Simulation summary

1. Hf₂Pt₂InBi (I-42d), neutral missing Hf atom, cell size N_atoms = 24: r2SCAN average outward breathing displacement of the defect's nearest neighbours -0.014 Å, largest displacement magnitude among host-lattice atoms 0.277 Å
2. zircon-type HoVO₄(110) surface, 10.0 Å slab: HSE06 ionisation energy 8.7 eV